Calculated properties

Ge1 Ir1 Ni3 Si3 (space group Pm, #6) (biaxially strained by +0.75% in the (001) plane) was studied in revPBE, where its density of states within about 0.2 eV of the Fermi energy equals 0.284 states/eV per atom.
Within PBEsol, Cu3 Sn1 (space group P63/mmc, #194) (biaxially strained by -1% in the (0001) plane) is found to have a density of states within about 0.2 eV of the Fermi energy of 0.248 states/eV per atom.
Co2HfGa2 (space group I4/mmm) was studied in PBE, where its density of states within about 0.2 eV of the Fermi energy equals 0.542 states/eV per atom.
Measurements on Rh (Fm-3m) find a shear modulus of 147 GPa (fcc, 298 K, annealed), a Young's modulus of 372 GPa (fcc), a C11 of 413 GPa (fcc, 300 K) and a C12 of 194 GPa (fcc, 300 K). Within PBEsol, face-centered cubic Rh is found to have a density of states within about 0.2 eV of the Fermi energy of 1.258 states/eV per atom, a mean carrier speed at the Fermi energy of 6.258 10⁵ m/s, a G_VRH of 174.5 GPa, an isotropic Young's modulus in the Voigt–Reuss–Hill (VRH) scheme of 438.0 GPa, a stiffness matrix element C11 of 472.1 GPa and a stiffness matrix element C12 of 210.9 GPa.